Calculated properties

Compound & Space group & Theory & Remark & Result \\
\hline
La$_{2}$Ni$_{3}$Ge & P$\bar{6}$m2 & DFT-r2SCAN & the magnetic order is undecided & maximum on-site magnetic moment 0.35 μ_B; μ$_{0M}$ 0.04 T; magnitude of the spin polarization at the Fermi level 3 %; energy by which FM order is favored over the best competing order 0.0 meV per magnetic atom \\
Gd2Ni3Si & P63/mmc & DFT-r2SCAN & the magnetic order is undecided & maximum on-site magnetic moment 7.07 μ_B; μ$_{0M}$ 0.00 T; magnitude of the spin polarization at the Fermi level 0.00 %; energy by which FM order is favored over the best competing order -3 meV per magnetic atom \\
Ti8Nb2CrSb5 & I422 & DFT-r2SCAN & - & maximum on-site magnetic moment 2.62 μ_B; μ$_{0M}$ 0.00 T; magnitude of the spin polarization at the Fermi level 0.00 %; energy by which FM order is favored over the best competing order -53 meV per magnetic atom \\
CrSn8Ge7F48 & Fmmm & r2SCAN0 & the magnetic order is undecided & maximum on-site magnetic moment 1.63 μ_B; μ$_{0M}$ 0.02 T \\
Cu$_{32}$Cd$_{15}$FeO$_{64}$ & I$\bar{4}$ & r2SCAN+U & the magnetic order is undecided & maximum on-site magnetic moment 4.09 μ_B; μ$_{0M}$ 0.04 T; magnitude of the spin polarization at the Fermi level 25 % \\
Ca2PuRu2 & I4/mmm & DFT-r2SCAN & - & maximum on-site magnetic moment 4.35 μ_B; μ$_{0M}$ 0.33 T; magnitude of the spin polarization at the Fermi level 31 %; energy by which FM order is favored over the best competing order 7 meV per magnetic atom \\
TiMoN$_{2}$ & P4/mmm & DFT-r2SCAN & - & maximum on-site magnetic moment 0.66 μ_B; μ$_{0M}$ 0.00 T; magnitude of the spin polarization at the Fermi level 0.00 %; energy by which FM order is favored over the best competing order -27 meV per magnetic atom \\
Zr$_{15}$IrO$_{32}$ & P1 & DFT-r2SCAN & the magnetic order is undecided & maximum on-site magnetic moment 0.47 μ_B; μ$_{0M}$ 0.02 T; energy by which FM order is favored over the best competing order 0.0 meV per magnetic atom \\
Ca$_{5}$Ru$_{19}$P$_{12}$ & P$\bar{6}$2m & DFT-r2SCAN & the magnetic order is undecided & maximum on-site magnetic moment 0.25 μ_B; μ$_{0M}$ 0.01 T; magnitude of the spin polarization at the Fermi level 4 %; energy by which FM order is favored over the best competing order -1 meV per magnetic atom \\
Ba$_{2}$GdInSe$_{5}$ & Cmc2$_{1}$ & DFT-r2SCAN & - & maximum on-site magnetic moment 6.98 μ_B; μ$_{0M}$ 0.00 T; energy by which FM order is favored over the best competing order -1 meV per magnetic atom \\
Ca$_{5}$CuO$_{6}$ & C2/m & r2SCAN+U & - & maximum on-site magnetic moment 0.67 μ_B; μ$_{0M}$ 0.00 T; energy by which FM order is favored over the best competing order -1 meV per magnetic atom \\
UZr$_{3}$N$_{4}$ & P2/c & DFT-r2SCAN & the magnetic order is undecided & maximum on-site magnetic moment 1.20 μ_B; μ$_{0M}$ 0.00 T; magnitude of the spin polarization at the Fermi level 0.00 %; energy by which FM order is favored over the best competing order -2 meV per magnetic atom \\
Nb$_{4}$CrSi$_{3}$ & I4/mcm & DFT-r2SCAN & - & maximum on-site magnetic moment 2.49 μ_B; μ$_{0M}$ 0.00 T; magnitude of the spin polarization at the Fermi level 0.00 %; energy by which FM order is favored over the best competing order -288 meV per magnetic atom \\
Cs$_{7}$SrPd$_{4}$I$_{24}$ & Fmm2 & HSEsol & - & maximum on-site magnetic moment 0.16 μ_B; μ$_{0M}$ 0.01 T \\
Tm$_{6}$ReO$_{12}$ & R$\bar{3}$ & DFT-r2SCAN & 4f moments left out; the magnetic order is undecided & maximum on-site magnetic moment 0.46 μ_B; μ$_{0M}$ 0.05 T; energy by which FM order is favored over the best competing order 0.0 meV per magnetic atom \\
A15 Ta$_{3}$Au & - & r2SCAN+rVV10 & the magnetic order is undecided & maximum on-site magnetic moment 0.08 μ_B; μ$_{0M}$ 0.07 T; magnitude of the spin polarization at the Fermi level 3 %; energy by which FM order is favored over the best competing order 1 meV per magnetic atom \\
NdZr$_{15}$O$_{32}$ & P1 & PBE0 & 4f moments left out; the magnetic order is undecided & maximum on-site magnetic moment 0.74 μ_B; μ$_{0M}$ 0.02 T \\
Be15CoS16 & I-43m & DFT-r2SCAN & the magnetic order is undecided & maximum on-site magnetic moment 2.30 μ_B; μ$_{0M}$ 0.07 T; energy by which FM order is favored over the best competing order -1 meV per magnetic atom \\
In$_{7}$NbSe$_{20}$ & P1 & r2SCAN+rVV10 & - & maximum on-site magnetic moment 1.09 μ_B; μ$_{0M}$ 0.00 T; energy by which FM order is favored over the best competing order -20 meV per magnetic atom \\
Zr$_{2}$Co$_{2}$Al & Immm & DFT-r2SCAN & - & maximum on-site magnetic moment 0.47 μ_B; μ$_{0M}$ 0.00 T; magnitude of the spin polarization at the Fermi level 0.00 %; energy by which FM order is favored over the best competing order -5 meV per magnetic atom \\
CeCu4Ga & Cmmm & DFT-r2SCAN & - & maximum on-site magnetic moment 0.87 μ_B; μ$_{0M}$ 0.00 T; magnitude of the spin polarization at the Fermi level 0.00 %; energy by which FM order is favored over the best competing order -10 meV per magnetic atom \\
Cu$_{4}$MnTe$_{4}$ & I$\bar{4}$2m & r2SCAN+rVV10 & - & maximum on-site magnetic moment 4.00 μ_B; μ$_{0M}$ 0.21 T; magnitude of the spin polarization at the Fermi level 31 %; energy by which FM order is favored over the best competing order 30 meV per magnetic atom \\
Co$_{2}$Pt$_{3}$ & I4/mmm & DFT-r2SCAN & - & maximum on-site magnetic moment 2.24 μ_B; μ$_{0M}$ 0.89 T; magnitude of the spin polarization at the Fermi level 53 %; energy by which FM order is favored over the best competing order 15 meV per magnetic atom \\
MnCo2Al4 & I4/mmm & DFT-r2SCAN & - & maximum on-site magnetic moment 3.00 μ_B; μ$_{0M}$ 0.17 T; magnitude of the spin polarization at the Fermi level 35 %; energy by which FM order is favored over the best competing order 10 meV per magnetic atom \\